Calculated properties

AsBe2P3Sn2(101) (C2) by r2SCAN+rVV10 -> E_surf 1.1 J/m²
K3Mn2O8(01-15) (R-3m) by r²SCAN -> E_surf 0.3 J/m²
MnO4Rb2(001) (Pnma) by r²SCAN -> E_surf 0.2 J/m²
Cu6O8Zr(331) (Fm-3m) by r²SCAN -> E_surf 1.0 J/m²
Bi2Te4Tl(10-11) (R-3m) by r2SCAN+rVV10 -> E_surf 0.3 J/m²
TiMnGa2 (P4/mmm), (111) surface by r²SCAN -> E_surf 1.4 J/m²
N2Ti4Zn(10-14) (R-3m) by r²SCAN -> E_surf 2.0 J/m²
Ga11Ti4Zn(113) (P4mm) by r²SCAN -> E_surf 1.2 J/m²
BaLaGa3O7 (Cmm2), (010) surface by r²SCAN -> E_surf 1.3 J/m²
Ba4Ge2Te5Se3 (P1), (01-1) surface by r2SCAN+rVV10 -> E_surf 0.3 J/m²
Al2Pd3(105) (I4/mmm) by r²SCAN -> E_surf 1.6 J/m²
AsCHf2(10-12) (P63/mmc) by r²SCAN -> E_surf 1.9 J/m²
WNi3 (Pmmn), (001) surface, no spin by GGA-PBEsol -> E_surf 2.6 J/m²
Mg2O8Te3(201) (C2/c) by r²SCAN -> E_surf 0.5 J/m²
GeMgO6Te(100) (P42nm) by r2SCAN+rVV10 -> E_surf 1.5 J/m²
Ag13Ga5 (Pm), (103) surface by r²SCAN -> E_surf 0.9 J/m²
Au16LaY15(111) (Fm-3m) by r²SCAN -> E_surf 1.1 J/m²
Be15FeO16(021) (Cm) by r²SCAN -> E_surf 1.4 J/m²
HgMg4Se5(001) (I-4m2) by r2SCAN+rVV10 (remark: may be polar) -> E_surf 1.5 J/m²
Ca6MnN5(10-13) (P63/mcm) by r²SCAN (remark: may be polar) -> E_surf 1.0 J/m²
AgInS4Sn(001) (Imma) by r2SCAN+rVV10 -> E_surf 0.6 J/m²
Co4HoNi(21-30) (P-6m2) by r²SCAN -> E_surf 2.1 J/m²
LuSb15Br48 (Cm), (111) surface by r2SCAN+rVV10 -> E_surf 0.2 J/m²
HfTiW4 (F-43m), (110) surface by r²SCAN -> E_surf 3.2 J/m²
F8Sb2Zn(20-1) (C2/m) by r2SCAN+rVV10 -> E_surf 0.3 J/m²
PrIrSn2 (Immm), (001) surface by r²SCAN -> E_surf 1.0 J/m²
Ga2O4Sn(131) (Ama2) by r²SCAN -> E_surf 1.0 J/m²
Cl2Nd2O7Ta2(100) (C2/m) by r²SCAN -> E_surf 0.8 J/m²
Sb2Sc7Te2(010) (Imm2) by r2SCAN+rVV10 -> E_surf 0.9 J/m²
CTaV(10-2) (P2/m) by r²SCAN -> E_surf 2.7 J/m²
AlMn6Si(001) (P4/mmm) by r²SCAN -> E_surf 2.1 J/m²
Cu2SnTe4Tl2(120) (Fmm2) by r2SCAN+rVV10 -> E_surf 0.4 J/m²